aluminum substituted for tungsten at the (103)[010] symmetrical tilt grain boundary in C11b-structured WSi2, substituting for W on the boundary plane, one solute atom per 1.00 nm²
functional: DFT-r2SCAN
remark: not checked against measurements
solute segregation energy, referenced to a substitutional site in bulk WSi2 (negative values favour segregation): 0.36 eV